Calculations on a bilayer of WSSe (Se-W-S from the bottom) on WSSe (S-W-Se from the bottom) midway between AbA BcB and AbA CaC stacking (planes listed from the bottom, A/B/C for anions, doped via symmetric top and back gates, Fermi-Dirac smearing of 300 K, atomic coordinates frozen) with DFT (LDA) (remark: not checked against measurements) yield an electronic free-energy difference ΔF from the AbA BcB configuration at 3×10¹³ holes/cm² of 16.88 meV per unit cell, an electronic free-energy difference ΔF from the AbA BcB configuration at 1×10¹³ holes/cm² of 16.43 meV per unit cell, an electronic free-energy difference ΔF from the AbA BcB configuration at 0.3×10¹³ holes/cm² of 16.20 meV per unit cell, an electronic free energy relative to AbA BcB stacking with no carriers of 16.08 meV per unit cell, an electronic free energy Fel referenced to AbA BcB stacking at a sheet electron density of 0.3×10¹³ cm⁻² of 16.07 meV per unit cell and an electronic free energy Fel referenced to AbA BcB stacking at a sheet electron density of 1×10¹³ cm⁻² of 16.03 meV per unit cell.